Q: What does TASK give for SiC2N4 (space group Pn-3m, cubic) (+2.4% biaxial strain in the (111) plane)?
A: The strong-absorption onset (α = 10 μm⁻¹) is 5.646 eV, the spectral reflectance at 589 nm is 5.360 %, the RI at 589 nm is 1.603, the imaginary part of the refractive index at 589 nm is 0.000, the RI at 193 nm is 1.991 and the imaginary part of the refractive index at 193 nm is 1.359.

Q: What does PBEsol+DMFT give for Co3PtCu (space group R3m, rhombohedral) (at 2.5 GPa)?
A: The largest long-lived d-shell local moment in the paramagnetic state is 1.288 μ_B, the largest instantaneous d-shell magnetic moment is 1.773 μ_B and the mass enhancement m*/m is 3.000.

Q: What does PBEsol give for NbAuAl (space group P63/mmc, hexagonal)?
A: The bulk modulus K is 172 GPa.

Task: estimate the PBEsol result for Ni5Sn (space group C2/m, monoclinic) (spins ferromagnetic).
Answer: electronic density of states near the Fermi level (within about 0.4 eV) 1.478 states/eV per atom, spin polarization near EF -3.16 % and highest spin moment of any atom 0.045 μ_B